DFT results

amorphous SiO₂ with 4.1×10¹⁴ OH/cm², reaction [C4H7O2]* + Ru(tmm)(CO)3 → [C4H7O2]Ru(tmm)(CO)2* + CO (Ru(tmm)(CO)3 = tricarbonyl(trimethylenemethane)ruthenium) at a full inhibitor layer of butanoic acid (bound by nPrCOOH + OH* → C4H7O2* + H2O; 3.4 per nm²), less one molecule per cell,, A = 1.45 nm² per cell / r²SCAN+rVV10 (remark: an unconfirmed saddle; one patch of a glass that a learned potential made; the slab has a lower form) / Bader charge on the reacting O atom in the transition state -1.25 e / Bader charge on the reacting Ru atom in the transition state 0.90 e / Bader charge on the reacting C atom in the transition state 1.14 e